Within DFT-HSE06, IrZrSi [P21/m] is found to have a density of states within about 0.4 eV of the Fermi energy of 0.429 states/eV per atom.

Within TASK, Al12NiCo3Ta8 [R-3m] (under an applied pressure of 10 GPa) is found to have a density of states within about 0.4 eV of the Fermi energy of 0.636 states/eV per atom.

Bi2Zr3Sb [Cmcm] (uniaxial strain ∥ [010]: -4.5%, transverse dimensions constant) was studied in DFT-PBEsol, where its density of states within about 0.4 eV of the Fermi energy equals 0.642 states/eV per atom, its strain energy equals 34.91 meV per atom and its uniaxial stress (tension positive) equals -11.19 GPa.

VSeS [Pm] (on the lattice of TaSeS) was studied in r2SCAN+D3(BJ), where its density of states within about 0.4 eV of the Fermi energy equals 0.390 states/eV per atom, its spin polarization P close to the Fermi level equals 69.89 % and its largest local spin magnetic moment μ_spin equals 1.246 Bohr magnetons.

Within DFT-PBEsol, Ga3Ni2Mn [P4/mmm] (remark: not the ground state) is found to have a density of states within about 0.4 eV of the Fermi energy of 0.466 states/eV per atom, a Hill-averaged shear modulus GH of 65.11 GPa, a modulus of elasticity (Hill average) of 172.8 GPa, a C11 of 255.9 GPa, a C12 of 102.7 GPa and a C13 of 149.6 GPa.

Hf3TiC2S2 [P3m1] was studied in DFT-r2SCAN, where its density of states within about 0.4 eV of the Fermi energy equals 0.232 states/eV per atom.

CuRu3Ta8 [P4/mmm] was studied in DFT-PBEsol, where its density of states within about 0.4 eV of the Fermi energy equals 0.751 states/eV per atom, its Hill-averaged shear modulus GH equals 60.65 GPa, its modulus of elasticity (Hill average) equals 167.9 GPa, its C11 equals 295.3 GPa, its C12 equals 267.1 GPa and its C13 equals 182.3 GPa.

Within DFT (LDA), TiHf2VO8 [C222] (+2% biaxial strain in the (100) plane) is found to have a density of states within about 0.4 eV of the Fermi energy of 0.298 states/eV per atom, a spin polarization P close to the Fermi level of 83.41 % and a largest local spin magnetic moment μ_spin of 0.886 Bohr magnetons.

Within rev-vdW-DF2, ZrHf4Se8Te2 [P3m1] is found to have a density of states within about 0.4 eV of the Fermi energy of 0.199 states/eV per atom.

Within LDA (VWN), tantalum(IV) telluride [P63/mmc] is found to have a density of states within about 0.4 eV of the Fermi energy of 0.633 states/eV per atom.

Within r2SCAN+rVV10, niobium(IV) telluride [P63/mmc] is found to have a density of states within about 0.4 eV of the Fermi energy of 0.640 states/eV per atom.

Bi2Zr3P [Cmcm] was studied in DFT-PBEsol, where its density of states within about 0.4 eV of the Fermi energy equals 0.556 states/eV per atom, its Hill-averaged shear modulus GH equals 65.45 GPa, its modulus of elasticity (Hill average) equals 164.0 GPa, its Hill-averaged Poisson ratio equals 0.253, its polycrystalline P-wave velocity equals 4.659 km/s and its S-wave velocity of the polycrystalline material equals 2.680 km/s.

Within DFT (LDA), LaCoAl4 [Cmcm] is found to have a density of states within about 0.4 eV of the Fermi energy of 0.455 states/eV per atom.

Within r2SCAN+rVV10, Cr5B3 [I4/mcm] is found to have a density of states within about 0.4 eV of the Fermi energy of 0.747 states/eV per atom.

Within DFT-r2SCAN, SnZnTi6 [P4/mmm] is found to have a density of states within about 0.4 eV of the Fermi energy of 1.222 states/eV per atom.

Sc2Sr3O7 [I4/mmm] was studied in DFT-PBEsol (remark: doubtful: the average over energy may be far from the value at the Fermi level itself, and can even change the other way), where its density of states within about 0.4 eV of the Fermi energy equals 0.895 states/eV per atom.

L12 Pd3La was studied in HSE12s, where its density of states within about 0.4 eV of the Fermi energy equals 0.204 states/eV per atom.

Sc4SbTe3 [P2/c] was studied in DFT-PBEsol, where its density of states within about 0.4 eV of the Fermi energy equals 0.653 states/eV per atom and its relative energy vs. I4/mmm ordering equals 0.247 meV per atom.

Mn2Co3Zn [P-3m1] was studied in DFT-r2SCAN, where its density of states within about 0.4 eV of the Fermi energy equals 0.932 states/eV per atom, its spin polarization P close to the Fermi level equals 5.07 % and its largest local spin magnetic moment μ_spin equals 2.827 Bohr magnetons.

Within r2SCAN-L, Ge4Si5C3 [P3m1] (+0.8% biaxial strain in the (0001) plane) is found to have a density of states within about 0.4 eV of the Fermi energy of 0.097 states/eV per atom.

Cd3SeTe2 [P-3m1] (constrained to the Sn3SeTe2 lattice) was studied in DFT-PBEsol, where its density of states within about 0.4 eV of the Fermi energy equals 0.402 states/eV per atom.

Within mBEEF, Hf2NbVN4 [Cm] is found to have a density of states within about 0.4 eV of the Fermi energy of 0.248 states/eV per atom.

Within r2SCAN+rVV10, Ag2Sb2MnTe6 [C2/m] is found to have a density of states within about 0.4 eV of the Fermi energy of 0.396 states/eV per atom, a spin polarization P close to the Fermi level of 36.51 % and a largest local spin magnetic moment μ_spin of 4.233 Bohr magnetons.

MnRu [P4/mmm] was studied in DFT (LDA), where its density of states within about 0.4 eV of the Fermi energy equals 1.238 states/eV per atom and its largest local spin magnetic moment μ_spin equals 1.021 Bohr magnetons.

Mn13Fe3 [Amm2] was studied in DFT-PBEsol (remark: doubtful), where its density of states within about 0.4 eV of the Fermi energy equals 1.228 states/eV per atom, its spin polarization P close to the Fermi level equals -9.16 %, its Hill-averaged shear modulus GH equals 127.9 GPa, its modulus of elasticity (Hill average) equals 316.6 GPa, its largest local spin magnetic moment μ_spin equals 1.427 Bohr magnetons and its Hill-averaged Poisson ratio equals 0.238.

Al4ScB3N8 [P3m1] was studied in r2SCAN-L, where its density of states within about 0.4 eV of the Fermi energy equals 0.262 states/eV per atom.

GaAlPd5Ca [Cmcm] was studied in DFT-r2SCAN, where its density of states within about 0.4 eV of the Fermi energy equals 0.322 states/eV per atom.

Ni3PdTi2HfP4 [Pm] (biaxial ε∥ = +2%, (001) plane) was studied in optB88-vdW, where its density of states within about 0.4 eV of the Fermi energy equals 0.402 states/eV per atom.

Cr2HfN [Cm] was studied in DFT-PBEsol (remark: doubtful), where its density of states within about 0.4 eV of the Fermi energy equals 0.829 states/eV per atom, its spin polarization P close to the Fermi level equals -5.73 %, its largest local spin magnetic moment μ_spin equals 1.084 Bohr magnetons and its relative energy vs. Cmmm ordering equals 84.86 meV per atom.

Within DFT-PBEsol, WNbC2 [Pmm2] (+2% uniaxial strain parallel to [100]) is found to have a density of states within about 0.4 eV of the Fermi energy of 0.530 states/eV per atom, a strain energy of 9.570 meV per atom and a uniaxial stress (tension positive) of 14.74 GPa.

C8H24Cl2AuN4O8 [P-1] was studied in rVV10, where its density of states within about 0.4 eV of the Fermi energy equals 0.060 states/eV per atom.

Sn3TaSSe7 [P3m1] (biaxial ε∥ = +0.5%, (0001) plane) was studied in BEEF-vdW, where its density of states within about 0.4 eV of the Fermi energy equals 0.251 states/eV per atom, its strain energy equals 0.491 meV per atom and its half-trace of the in-plane stress tensor (compression negative) equals 0.556 GPa.